Computed values

Cs7CaPd4I24 (Cm)
functional: HSEsol
formation energy per atom: -0.93 eV atom⁻¹

LiPdZn4 (Cmcm)
functional: r2SCAN+rVV10
formation energy per atom: -0.32 eV atom⁻¹

tetragonal Ni12P5
functional: r²SCAN
formation energy per atom: -0.48 eV atom⁻¹

Be2GeSiP4 (I-4)
functional: r²SCAN
formation energy per atom: -0.39 eV atom⁻¹

Sc6TcPd5 (Cmmm)
functional: r²SCAN
formation energy per atom: -0.82 eV atom⁻¹

YHg8Zn7O16 (C2/m)
functional: r2SCANh
formation energy per atom: -1.11 eV atom⁻¹

Nb2B5 (C2/c)
functional: r²SCAN
formation energy per atom: -0.62 eV atom⁻¹

NaBa17Cr12S36 (C2)
functional: HSE
formation energy per atom: -1.67 eV atom⁻¹

YHf3N (Pmn21)
functional: r²SCAN
formation energy per atom: -0.72 eV atom⁻¹

Al2SeS2 (I4_1md)
functional: r2SCAN+rVV10
formation energy per atom: -1.15 eV atom⁻¹

CdAlSbSe (Pmn21)
functional: r²SCAN
formation energy per atom: -0.54 eV atom⁻¹

Tl3Ca4O9 (C2/m)
functional: r2SCAN+rVV10
formation energy per atom: -2.01 eV atom⁻¹

Rb3SrNb4(PO4)8 (C2/m)
functional: HSE
formation energy per atom: -2.56 eV atom⁻¹

Y3Sb (P4_2/n)
functional: r²SCAN
formation energy per atom: -0.72 eV atom⁻¹

CuBe2GaS4 (I-42m)
functional: r2SCAN+rVV10
formation energy per atom: -0.95 eV atom⁻¹

Pb2WO5 (C2/m)
functional: HSE
formation energy per atom: -1.69 eV atom⁻¹

AgHg2InS4 (Cm)
functional: r²SCAN
formation energy per atom: -0.37 eV atom⁻¹

KCdAs (P6_3/mmc)
functional: r²SCAN
formation energy per atom: -0.55 eV atom⁻¹

BaMg2In2 (I4/mmm)
functional: r²SCAN
formation energy per atom: -0.42 eV atom⁻¹

chalcopyrite silver aluminum disulfide
functional: r²SCAN
formation energy per atom: -0.92 eV atom⁻¹

Hf3Zr9O4 (R32)
functional: r2SCAN+rVV10
formation energy per atom: -1.54 eV atom⁻¹

Sr8MgMn15Sb16 (Cm)
functional: r2SCAN+rVV10
formation energy per atom: -0.68 eV atom⁻¹

Y3Mg (P6_3/mmc)
functional: r²SCAN
formation energy per atom: 0.00 eV atom⁻¹

Mg3Cd (P63/mmc)
functional: r²SCAN
formation energy per atom: -0.08 eV atom⁻¹
experiment: formation enthalpy -22.6 kJ/mol for Mg3Cd (298 K)

Pb18TiSnO22 (I4)
functional: HSE06+D3
formation energy per atom: -1.25 eV atom⁻¹

ZnAlBS4 (I-4)
functional: r²SCAN
formation energy per atom: -0.89 eV atom⁻¹

Pd16B3 (C2/c)
functional: r²SCAN
formation energy per atom: -0.22 eV atom⁻¹

zircon-type samarium orthovanadate
functional: r²SCAN
formation energy per atom: -3.28 eV atom⁻¹

VCu2 (Cmme)
functional: r²SCAN
formation energy per atom: 0.01 eV atom⁻¹

SmCuGe (P6_3/mmc)
functional: r²SCAN
formation energy per atom: -0.76 eV atom⁻¹

SrAu2SnS4 (C222_1)
functional: r²SCAN
formation energy per atom: -0.84 eV atom⁻¹

Hf3Ni2Rh3B (P-62m)
functional: r²SCAN
formation energy per atom: -0.82 eV atom⁻¹